Calculated properties

formula	space group	functional	V/N [A^3/atom]
cubic PtZnSb	F-43m	r2SCAN	19.8